DFT results

compound	case	method	remark	result
amorphous InGaZnO4 with 6.9 OH per nm²	W atom (in C8H18N2W; bonded to 2 N, and to 2 O of the surface) of the adsorbed product of the step O-H* + O-W(NtBu)2(NMe2)* → (O)2W(NtBu)2* + HNMe2 (earlier: W(NtBu)2(NMe2)2 binds at O-H and loses NMe2 as HNMe2), coverage 0.86 per nm²	r2SCAN on r2SCAN+rVV10 geometries	one small patch, and a learned potential made the glass; the surface is metastable, as it has a lower form; the product may have lower forms	atoms-in-molecules (AIM) charge on W in the ground state 2.59 e; Bader atomic charge q(W) in the core-hole final state, hole charge counted 2.38 e; screening electrons gained by the adsorbate with the core hole (Bader count, which overstates charge transfer) 0.53
amorphous In-Zn mixed oxide with a molar In-to-Zn ratio of 1:3	O atom (neighbours Zn at 1.89 Å (which has 4 O), In at 2.06 Å (4 O), In at 2.30 Å (6 O), Zn at 2.43 Å (5 O)), pristine structure from quench run 7, 1 eV line broadening, absolute energy scale set by the measured peak of ZnO	r2SCAN with a full core hole	not checked against measurements; a learned potential made the glass	O K-edge XAS peak cross-section (1st of 4 peaks) 0.95 Mb; σ_peak (O K-edge, 2nd of 4 peaks) 0.67 Mb; σ_peak (O K-edge XAS, peak 3 of 4) 0.44 Mb; cross section at the 4th of 4 maxima in the O K-edge XANES 0.40 Mb